First-principles data

In1 O7 Sc1 Si2 (space group Imma); DFT-PBEsol (remark: doubtful: the cell and its end members may not have kept one structure); alloy formation enthalpy from the Fd-3m parent compounds In2Si2O7 and Sc2Si2O7 12.29 meV atom⁻¹
Sc3InSi4O14 (space group R-3m); DFT-PBEsol (remark: doubtful: the cell and its end members may not have kept one structure); alloy formation enthalpy from the Fd-3m parent compounds In2Si2O7 and Sc2Si2O7 9.94 meV atom⁻¹